Computed values

The reaction [C5H9O2]* + Mo(CO)6 → [C5H9O2]Mo(CO)5* + CO at a full inhibitor layer of pivalic acid (bound by tBuCOOH + OH* → C5H9O2* + H2O; 2.8 per nm²), less one molecule per cell, on amorphous SiO₂ with 4.1 OH/nm² (1.45 nm² cell) was studied in r2SCAN+rVV10 (remark: not checked against measurements; one patch of a glass that a learned potential made; the slab has a lower form), where its reaction energy (from the separated reactants to the adsorbed products) equals 0.32 eV.

the bond scission of adsorbed CH₂CHCH that gives CH₂CHC* and H* on rhodium (111) was studied in optB88-vdW//rev-vdW-DF2 (remark: not checked against measurements), where its reaction energy (each species adsorbed separately) equals -0.15 eV.